Simulation summary

ωB97M-V/SMD//B3LYP-D4 with no outer waters run on [Ni(C₆H₄O₂)(H₂O)₄]⁰(aq), octahedral, triplet, ligand bound by 2 phenolic O; ligand, in any protonation state: catecholate (remark: a structure keeps a stray imaginary mode) finished: Wiberg bond order from Ni to the ligand's phenolic O = 0.24, Wiberg bond index (WBI) of the Ni–water bond = 0.14